Calculated properties

Calculations on the Ga-C pair (Ga_{Si}–C_{O}) in α-quartz silica (No. 154) (charge -1, spin 1, about C1 symmetry, nucleus: O with 2 Si at 1.61 to 1.62 Å, 2.81 Å from the atom with the most spin) with HSE yield a ¹⁷O HFC principal value A_ii (lowest in magnitude) of -6.71 MHz, an intermediate-magnitude principal value of the ¹⁷O hyperfine tensor of -7.39 MHz, a principal component of A(¹⁷O) with the largest absolute value of -14.6 MHz and an A_iso^core(¹⁷O) of 2.02 MHz.
With one-shot HSE06 on r2SCAN+rVV10 orbitals and geometries, we obtain for a vacuum-separated HfO2 (001) slab containing 6 cation layers and constructed from the monoclinic structure (space group P21/c) (uncovered surfaces) (remark: not checked against measurements; the k-mesh can miss a band edge) an average ionization potential of the two surfaces of 8.17 eV, a depth of the conduction band minimum below the vacuum level, averaged over both faces of 2.78 eV and a theoretical band gap (counting any surface states) of 5.39 eV.
Calculations on an O atom (neighbours Ga at 1.82 Å (which has 3 O), In at 2.10 Å (6 O), In at 2.28 Å (5 O); 3.13 Å from the defect) at an O vacancy (charge +1; the missing O was bonded to 2 In and 1 Ga; nearest metals Ga at 1.6 Å, In at 2.5 Å, In at 2.6 Å, Zn at 2.9 Å and Ga at 2.9 Å) in amorphous In-Ga-Zn oxide (In:Ga:Zn = 2:3:1) with LAK on r2SCAN geometries (remark: not checked against measurements; a learned potential made the glass; this form is never the stable one in HSE06) yield an A_iso(¹⁷O) of -61.3 MHz, a principal ¹⁷O HFCC (smallest in magnitude) of -47.7 MHz, an intermediate-magnitude principal value of the ¹⁷O hyperfine tensor of -48.6 MHz and a ¹⁷O hyperfine coupling A_zz (largest-magnitude principal value) of -87.6 MHz.
Calculations on the gas-phase dipolar dissociation e⁻ + Pd(CO)4 → Pd(CO)3⁻ + CO⁺ + e⁻ with r2SCAN-D4//ωB97X-D3(BJ) (remark: not checked against measurements) yield an E_th (thermochemical, 0 K) of 13.21 eV.
Calculations on [Ge(H2O)3]²⁺ in aqueous solution (trigonal-pyramidal shape, multiplicity 1) with B3LYP-D4/C-PCM with 12 explicit outer waters yield an average germanium–water bond length of 1.977 angstrom, a number of hydrogen bonds donated to outer-sphere water molecules of 6 and a number of H-bonds accepted from outer-shell waters of 0.00.
With r²SCAN, we obtain for an O atom (bonded to 2 In and 2 Ga; 3.72 Å from the defect) at an O vacancy holding one H (charge +1; as H on metal; the missing O was bonded to 1 In, 1 Ga and 1 Zn; nearest metals Zn at 1.7 Å, Ga at 2.0 Å, In at 2.6 Å, Ga at 3.1 Å and Ga at 3.2 Å) in amorphous 1:3:2 indium-gallium-zinc oxide (remark: not checked against measurements; a learned potential made the glass; without the cell's charged background, about 0.2 eV higher per unit of positive charge; with the core hole its sign may differ) an initial-state chemical shift of the O 1s binding energy from its mean in the defect-free film of 0.46 eV and an initial-state oxygen 1s core-electron binding energy minus that of the same atom without the defect of 0.04 eV.
With transition-state theory on r2SCAN+rVV10, we obtain for bis(ethylcyclopentadienyl)ruthenium adsorbed on a full inhibitor layer of acetic acid (bound by AcOH → C2H3O2* + ½ H2; 6.7 per nm²), less one molecule per cell, on bare copper(111) (1.48 nm² supercell) (remark: not checked against measurements; with estimated vibrations) an activation energy of non-dissociative desorption at 250 °C (Arrhenius) of 0.63 eV, a log10 of the prefactor of molecular desorption in s⁻¹ at 250 °C of 18.2, a log10 of the molecular desorption rate constant in s⁻¹ at 150 °C of 10.7 and a log10 of the molecular desorption rate constant in s⁻¹ at 250 °C of 12.2.
With r2SCAN+rVV10, we obtain for Mn on W's site in free-standing monolayer 2H-WS2 (remark: such values missed their lab check) a double acceptor level (1−/2−) above E_v of 2.56 eV, a double acceptor level (1−/2−) below E_c of -0.58 eV and a (-1/-2) transition level referenced to vacuum of -3.39 eV.
With a collision-limit estimate on PBE0-D3(BJ), we obtain for the gas-phase reaction GeH2(NH3) → GeH2 + NH3 (remark: not checked against measurements) a log10(k∞,max/s⁻¹) at 200 °C of 5.8, a log10(k∞,max/s⁻¹) at 300 °C of 7.6 and a log10(k∞,max/s⁻¹) at 400 °C of 8.9.
With rev-vdW-DF2 with HSE06 band edges, we obtain for Ge on Se's site in wurtzite CdSe (P63mc) (with the pure elements as reservoirs) (remark: not checked against measurements) a formation energy (E_F = E_g/2) of 3.33 eV and a most stable charge state with the Fermi level at midgap of 2 e.
Calculations on gaseous SiF3(NCO)⁺ (doublet, cation of: trifluoro(isocyanato)silane) with ωB97X-D3(BJ) yield a Hirshfeld charge q(Si) of 0.81 e, a Hirshfeld charge per F atom of -0.12 e, a Hirshfeld charge on the isocyanato ligand of 0.53 e, a Hirshfeld spin population ρ_spin(Si) of 0.03, a Hirshfeld spin density on each fluorine atom of 0.00 and a Hirshfeld spin population on the isocyanato ligand of 0.95.
Calculations on vacancy-mediated C diffusion on the O sublattice in monoclinic gallium oxide (path: the lowest for long-range travel along one line, charge 0) with r²SCAN (remark: a rival form or path lies close; not checked against measurements) yield a migration energy E_m at ΔV/V_0 = -1.5% (hydrostatic) of 2.611 eV, a migration energy E_m at ΔV/V_0 = +1.5% (hydrostatic) of 2.921 eV, a migration barrier E_m (ε_biaxial = -2%, (001) plane) of 2.066 eV, a migration barrier E_m (ε_biaxial = +2%, (001) plane) of 3.487 eV, a migration energy at -1% strain under uniaxial stress along [100] of 2.480 eV and a migration energy at +1% strain under uniaxial stress along [100] of 3.064 eV.
With RPBE//r2SCAN+rVV10, we obtain for the reaction P(SiH3)3(g) → P(SiH3)2* + SiH3* (dissociative adsorption; the two halves go to the two atoms of one dimer) at whichever two nearby dimer atoms give the lowest path (bare Si and bare Si) on clean Si(001)-2×1 (2.36 nm² cell) (remark: r2SCAN+rVV10 missed its lab check on barriers; a lower path may exist) a barrier height referenced to the adsorbed state of 0.22 eV, a transition-state energy relative to the separated reactants of -0.25 eV and a reverse barrier of 1.09 eV.
Calculations on off-center C on Al's site in OsAl (Pm-3m) with r²SCAN yield a ΔV_rel, 216-site supercell of -1.4 Å3, a nearest defect atom–Os distance of 2.03 angstrom, a distance of the C defect atom from the centre of its site of 1.21 angstrom and a net atomic charge of the C defect atom from Bader analysis of -1.05 e.
Calculations on an O atom (bonded to 2 Ga and 1 Zn; 2.48 Å from the defect) at an O vacancy holding one H (charge -1; as H on metal; the missing O was bonded to 3 Ga; nearest metals Ga at 1.9 Å, Ga at 2.4 Å, Ga at 2.5 Å, Ga at 2.7 Å and Zn at 3.4 Å) in InGaZnO4 quenched into the amorphous state at 3 K ps⁻¹ with HSE06 on r2SCAN geometries (remark: such values missed their lab check; a learned potential made the glass; it may ionize in a larger cell; metals trap two of the electrons, and in HSE06 such forms are almost never as stable as charge +1) yield a C_Q (e²qQ/h) of ¹⁷O of 5.57 MHz.
Calculations on RhAl(110) slab with Al/Rh termination and an OH adsorbate layer (surface cell area 1.01 nm²) with RPBE//rev-vdW-DF2 (remark: not checked against measurements) yield an adlayer formation energy per adsorbate at 1.0/nm², with gaseous H2O and H2 as reference states of -0.18 eV and an adlayer formation energy per adsorbate at 4.0/nm², with gaseous H2O and H2 as reference states of -0.26 eV.
Calculations on the gas-phase reaction Li(OiPr) → LiH + Me2CO with PBE0-D3(BJ) (remark: not checked against measurements) yield an enthalpy of reaction at 298 K of 197.2 kJ mol⁻¹ and an entropy change of the reaction at 298 K and 1 bar of 146 J/(mol K).
With r²SCAN, we obtain for interfacial Cl at coincident Cu(111)/Ti(0001) (area per solute 0.66 nm², surface cell ratio 4:3, relative rotation 30°, residual Ti strain -0.6% / -0.6%) (remark: not checked against measurements; an idealized interface, with no sites tried inside the Ti; a lower, rearranged form isn't counted; the conductor would break within itself first) a free-surface segregation energy of a solute from a substitutional site in bulk Cu to the Cu fracture surface (negative if bound) of -3.80 eV.
With ωB97M-V//ωB97X-D3(BJ), we obtain for gaseous VCl2⁻ (anion of: vanadium dichloride) a spin degeneracy of the electronic ground state of 5.
With RPBE at r2SCAN's lattice, we obtain for the Si-Li pair (Si_{Ga}–Li_{Ga}) in wurtzite gallium nitride (No. 186) (charge -1, Cs symmetry, local vibrational mode: the 2nd highest of 5 found about its light atoms, mainly a stretch of N-Si) (remark: further local modes may be missing; may lie within the host's longitudinal optical band) a harmonic frequency of 756 1/cm.
Calculations on N on O's site next to interstitial H in α-Al2O3 (R-3c) (charge -1, spin 1/2, about C1 symmetry, nucleus: O with 4 Al at 1.87 to 1.99 Å and 1 H at 2.04 Å, 2.04 Å from the atom with the most spin) with HSE (remark: this charge is never the stable one) yield a ¹⁷O HFC principal value A_ii (lowest in magnitude) of -30.3 MHz, an intermediate-magnitude principal value of the ¹⁷O hyperfine tensor of -30.4 MHz, a principal component of A(¹⁷O) with the largest absolute value of -58.4 MHz and an A_iso^core(¹⁷O) of 6.90 MHz.
Calculations on cyclo[C(CCH)CHCH(O)CHCH]* on Ru(10-11) with r2SCAN+rVV10//rev-vdW-DF2 (remark: the same calculation in rev-vdW-DF2 missed its lab check) yield an E_form (ref. CH4(g), H2O(g), H2(g)) of 6.60 eV.
With RPBE//rev-vdW-DF2, we obtain for Zr3Si (P42/n) a harmonic formation enthalpy at 298 K of -0.566 eV/atom.
Calculations on Ge2H6 adsorbed on amorphous Si3N4 with surface densities of 4.3 NH2 and 4.3 NH per nm² (1.16 nm² supercell, gas pressure 10 Pa) with transition-state theory on HSE06-D3(BJ)//r2SCAN+rVV10 (remark: not checked against measurements; one patch of a glass that a learned potential made; the slab has a lower form) yield a log10 of the equilibrium fractional coverage of the molecular (non-dissociated) precursor state at 250 °C, ignoring its reactions of -6.5.
Calculations on an O atom (neighbours In at 2.06 Å (which has 5 O), In at 2.09 Å (5 O), In at 2.15 Å (5 O)) in amorphous 3:1:1 indium-gallium-zinc oxide (quenched structure 1, no defects, broadening of 1 eV, energy axis shifted so the ZnO peak matches experiment) with LAK with a full core hole on r2SCAN geometries (remark: not checked against measurements; a learned potential made the glass) yield a X-ray absorption cross-section σ at O K-edge peak 1 of 2 of 1.02 Mb and a maximum cross-section σ_max of O K-edge absorption peak 2 of 2 of 0.44 Mb.
Calculations on the gas-phase reaction TeMe(OSiMe3) → TeMe + OSiMe3 with a collision-limit estimate on ωB97M(2)//PBE0-D3(BJ) (remark: not checked against measurements; spin-orbit coupling is treated only roughly) yield a log10(k∞,max/s⁻¹) at 200 °C of -12.2, a log10(k∞,max/s⁻¹) at 300 °C of -6.8 and a log10(k∞,max/s⁻¹) at 400 °C of -3.0.
With ωB97M-V/SMD//B3LYP-D4, we obtain for the aqueous cleavage of the Zn-O bond of Zn(OH)(H2O)2-OZn(OH)(H2O)2 (a cluster model of an oxide of In, Ga, Zn or Sn, such as IGZO or ITO) by HF2⁻ with NH4⁺ (via initial addition of the incoming ligand to the metal, 1 M etchant as a preformed complex, 3 added explicit waters) (remark: this method missed its lab check; the metal has fewer neighbors than in many solids, so may react far more easily than its film; the metal may hold too few waters; ωB97M-V's barriers on metals are below measured ones; forms with a further bridge, which can be much lower, were left out) an activation free energy at 25 °C (largest rise from the reactants or any earlier minimum, on or off the pathway) of 37.8 kJ mol⁻¹ and a per-bond log10 TST rate (rate in s⁻¹) for 1 M preassociated etchant at T = 25 °C of 6.2.
Calculations on the gas-phase electron-impact dissociative ionization e + CH2FCH=CH2 → CH2FCCH2⁺ + H + 2e (parent molecule: 3-fluoropropene) with PBE0-D3(BJ)//ωB97X-D3(BJ) yield an E_th (thermochemical, 0 K) of 12.55 eV.
Calculations on a Zn atom (bonded to 4 O; 3.46 Å from the defect) (the lower in shift of 2 such) at an O vacancy holding one H (charge +1; as H on metal; the missing O was bonded to 2 In and 1 Zn; nearest metals Zn at 1.8 Å, In at 2.1 Å, Zn at 2.7 Å, In at 2.7 Å and Zn at 2.9 Å) in amorphous In-Zn-O with In:Zn = 1:3 with r²SCAN (remark: not checked against measurements; a learned potential made the glass; includes a lasting rearrangement of the glass; without the cell's charged background, about 0.2 eV higher per unit of positive charge; with the core hole its sign may differ) yield an initial-state chemical shift of the Zn 1s binding energy from its mean in the defect-free film of -0.33 eV and an initial-state zinc 1s core-electron binding energy minus that of the same atom without the defect of -0.08 eV.
Calculations on an O atom (bonded to 1 In and 3 Zn at 1.97 to 2.15 Å) in amorphous In-Zn-O with In:Zn = 1:5 (undefected host, quenched structure no. 1) with HSE06 on r2SCAN geometries (remark: such values missed their lab check; a learned potential made the glass) yield a C_Q (e²qQ/h) of ¹⁷O of 2.29 MHz.
Calculations on a shorted thin-film capacitor of wurtzite-structured Al0.75Y0.25N(0001) with Si-terminated CoSi2(111) as top and bottom electrodes (8 cation planes thick, ordered alloy with zigzag chains of the rarer cation, fluorite-type CoSi2 strained to fit the film, abrupt single-domain model) with RPBE on r2SCAN+rVV10 geometries (remark: the same calculation in r2SCAN+rVV10 missed its lab check; an electrode reconstructed; includes any change in the interface's bonding) yield a ΔΦ_B for electrons (P away from electrode − P toward electrode) of -0.54 eV.
With r2SCAN+rVV10, we obtain for a wurtzite-structured GaN(0001) thin film with titanium (0001) top and bottom electrodes shorted together (8 cation planes thick, hcp Ti strained to fit the film, single domain, planes counted from the interface that the polarization points away from) (remark: not checked against measurements; an electrode reconstructed; an interface reacted) a cation–anion polar displacement along the film normal in cation plane 1 of 1.97 angstrom, a cation–anion polar displacement along the film normal in cation plane 2 of 0.65 angstrom, a cation–anion polar displacement along the film normal in cation plane 3 of 0.65 angstrom, a cation–anion polar displacement along the film normal in cation plane 4 of 0.66 angstrom, a cation–anion polar displacement along the film normal in cation plane 5 of 0.65 angstrom and a cation–anion polar displacement along the film normal in cation plane 6 of 0.66 angstrom.